Compound  Case  Theory  Remark  Result
Rh-substituted Mo(110) (one host atom replaced in the top layer)  -  RPBE on rescaled rev-vdW-DF2 geometries  the same calculation in rev-vdW-DF2 missed its lab check on pure metals  Rh_Mo defect formation energy with chemical potentials from solid Rh and solid Mo -0.46 eV; segregation energy relative to the equivalent site 4.4 Å below the surface (negative if this site is favored) -0.99 eV
Ta_Ru substitutional defect in amorphous Ru₅₀Ta₅₀  site average  PBEsol on r2SCAN geometries  not checked against measurements; a learned potential made the glass; only 2 sites gave a value  E_sub with μ_Ta and μ_Ru set to the bulk elements 0.48 eV
one Ti atom filling a single Ni vacancy 0.2 Å beneath the Al/Ni-terminated (110) facet of NiAl  -  rev-vdW-DF2  this method missed its lab check on pure metals  substitution energy of Ti for Ni relative to solid Ti and ferromagnetic bulk Ni 1.08 eV; segregation energy relative to the equivalent site 4.2 Å below the surface (negative if this site is favored) -0.54 eV
Ge substituting for one Cu atom at a depth of 2.1 Å in Cu(111)  -  BEEF-vdW on rescaled rev-vdW-DF2 geometries  the same calculation in rev-vdW-DF2 missed its lab check on pure metals  Ge_Cu defect formation energy with chemical potentials from solid Ge and solid Cu 0.12 eV; segregation energy relative to the equivalent site 4.1 Å below the surface (negative if this site is favored) 0.07 eV
W-substituted Ru(0001) (one host atom replaced in the top layer)  -  rev-vdW-DF2  this method missed its lab check on pure metals  W_Ru defect formation energy with chemical potentials from solid W and solid Ru -0.17 eV; segregation energy relative to the equivalent site 4.2 Å below the surface (negative if this site is favored) 0.03 eV
W_Si defect 0.6 Å beneath the Ni-terminated (100) surface of δ-Ni₂Si  axis convention b < a < c  BEEF-vdW on rescaled rev-vdW-DF2 geometries  the same calculation in rev-vdW-DF2 missed its lab check on pure metals; the clean slab may be magnetic  W_Si defect formation energy with chemical potentials from solid W and solid Si 2.66 eV
Ag on Ti's site in amorphous Ti35Al15N50  mean over sites  r²SCAN  not checked against measurements; a learned potential made the glass  E_sub with μ_Ag and μ_Ti set to the bulk elements 3.59 eV
single In_Si defect 4.5 Å beneath the Si-terminated IrSi(011) surface  axis convention b < a < c  BEEF-vdW on rescaled rev-vdW-DF2 geometries  the same calculation in rev-vdW-DF2 missed its lab check on pure metals; a whole plane shifted sideways, so it may depend on the slab's size  E_subst for In replacing Si, with μ(In) = E(InH₃, gas) − (3/2)E(H₂, gas) and μ(Si) = E(solid Si) per atom 0.20 eV
N_Si in MoSi₂(112) (tetragonal phase, Si termination, depth 0.5 Å)  optimized geometry has N off its nominal site  RPBE on rescaled rev-vdW-DF2 geometries  the same calculation in rev-vdW-DF2 missed its lab check on pure metals; metastable, as a structure with a displaced host atom lies over 1 eV lower  E_subst for N replacing Si, with μ(N) = E(NH₃, gas) − (3/2)E(H₂, gas) and μ(Si) = E(solid Si) per atom 2.48 eV; segregation energy relative to the equivalent site 4.4 Å below the surface (negative if this site is favored) -1.85 eV
single F_Si defect 3.0 Å beneath the Si-terminated NiSi₂(111) surface  optimized geometry has F off its nominal site  r2SCAN+rVV10 on rescaled rev-vdW-DF2 geometries  the same calculation in rev-vdW-DF2 missed its lab check on pure metals  ΔE for host + HF(g) → host with F replacing one Si + ½ H₂(g) + Si(s) 1.46 eV; segregation energy relative to the equivalent site 4.6 Å below the surface (negative if this site is favored) -0.41 eV
P_Co in CoSi₂(110) (Co/Si-terminated, site depth 1.9 Å)  -  BEEF-vdW on rescaled rev-vdW-DF2 geometries  the same calculation in rev-vdW-DF2 missed its lab check on pure metals  incorporation energy of P in place of Co (P supplied by gaseous PH₃ minus 3/2 H₂, removed atom added to the ferromagnetic Co crystal) 1.31 eV; segregation energy relative to the equivalent site 3.8 Å below the surface (negative if this site is favored) -0.16 eV
Hf_Co in CoSi(100) (Co/Si-terminated, site depth 0.9 Å)  -  r2SCAN+rVV10 on rescaled rev-vdW-DF2 geometries  the same calculation in rev-vdW-DF2 missed its lab check on pure metals; the slab may have a lower magnetic state; the clean slab may be magnetic  substitution energy of Hf for Co relative to solid Hf and ferromagnetic bulk Co -0.17 eV
one Ga atom filling a single Sc vacancy 2.6 Å beneath the Al/Sc-terminated (111) facet of Al₃Sc  -  BEEF-vdW on rescaled rev-vdW-DF2 geometries  the same calculation in rev-vdW-DF2 missed its lab check on pure metals  E_subst for Ga replacing Sc, with μ(Ga) = E(GaH₃, gas) − (3/2)E(H₂, gas) and μ(Sc) = E(solid Sc) per atom 0.89 eV; segregation energy relative to the equivalent site 4.9 Å below the surface (negative if this site is favored) -0.51 eV
Zn in place of one Si atom 2.5 Å below the Ni/Si-terminated NiSi(111) surface  axes b < a < c  r2SCAN+rVV10 on rescaled rev-vdW-DF2 geometries  the same calculation in rev-vdW-DF2 missed its lab check on pure metals  Zn_Si defect formation energy with chemical potentials from solid Zn and solid Si 0.79 eV; segregation energy relative to the equivalent site 4.9 Å below the surface (negative if this site is favored) 0.14 eV
Mo substituting for one Ti atom at a depth of 4.5 Å in Ti(0001)  -  r2SCAN+rVV10 on rescaled rev-vdW-DF2 geometries  the same calculation in rev-vdW-DF2 missed its lab check on pure metals; magnetic, but relaxed without spin; run without spin, though it may be magnetic  Mo_Ti defect formation energy with chemical potentials from solid Mo and solid Ti 0.53 eV
Ag in place of one Pt atom in the top plane of the Pt(111) surface  -  r2SCAN+rVV10 on rescaled rev-vdW-DF2 geometries  the same calculation in rev-vdW-DF2 missed its lab check on pure metals  Ag_Pt defect formation energy with chemical potentials from solid Ag and solid Pt -0.30 eV; segregation energy relative to the equivalent site 4.6 Å below the surface (negative if this site is favored) -0.34 eV
Ta on W's site in amorphous W4N  mean over sites  RPBE on r2SCAN geometries  not checked against measurements; a learned potential made the glass  E_sub with μ_Ta and μ_W set to the bulk elements -0.41 eV
O_Ti in C49-TiSi₂(021) (Si termination, site depth 1.3 Å)  axes a < c < b, O relaxes off the site  rev-vdW-DF2  this method missed its lab check on pure metals; the real surface would probably be partly covered by its own adatoms  reaction energy for substituting O for Ti, consuming H₂O(g) and releasing H₂(g) and Ti(s) 1.73 eV; segregation energy relative to the equivalent site 4.5 Å below the surface (negative if this site is favored) -1.57 eV
Rh(211) (stepped surface) with Zn on one top-plane Rh site  -  rev-vdW-DF2  this method missed its lab check on pure metals  Zn_Rh defect formation energy with chemical potentials from solid Zn and solid Rh -1.40 eV; segregation energy relative to the equivalent site 4.5 Å below the surface (negative if this site is favored) -1.10 eV
S in place of one Al atom 4.0 Å below the Al-terminated Al3Ta(110) surface  -  r2SCAN+rVV10 on rescaled rev-vdW-DF2 geometries  the same calculation in rev-vdW-DF2 missed its lab check on pure metals  reaction energy for substituting S for Al, consuming H₂S(g) and releasing H₂(g) and Al(s) 1.64 eV
W in place of one Ru atom 4.2 Å below the Al/Ru-terminated RuAl(110) surface  -  BEEF-vdW on rescaled rev-vdW-DF2 geometries  the same calculation in rev-vdW-DF2 missed its lab check on pure metals  W_Ru defect formation energy with chemical potentials from solid W and solid Ru 1.34 eV
N substituting for one Ti atom at a depth of 4.0 Å in Al-terminated Al₃Ti(110)  optimized geometry has N off its nominal site  rev-vdW-DF2  this method missed its lab check on pure metals  E_subst for N replacing Ti, with μ(N) = E(NH₃, gas) − (3/2)E(H₂, gas) and μ(Ti) = E(solid Ti) per atom 2.06 eV
C in place of one N atom 4.3 Å below the TiN(100) surface  -  RPBE on rescaled rev-vdW-DF2 geometries  the same calculation in rev-vdW-DF2 missed its lab check on pure metals  substitution energy (C taken from gaseous CH4 minus 2 H2, N returned to gaseous NH3 minus 3/2 H2) 1.68 eV
Cu in place of one Ir atom 4.4 Å below the Al/Ir-terminated IrAl(110) surface  -  BEEF-vdW on rescaled rev-vdW-DF2 geometries  the same calculation in rev-vdW-DF2 missed its lab check on pure metals  Cu_Ir defect formation energy with chemical potentials from solid Cu and solid Ir 1.54 eV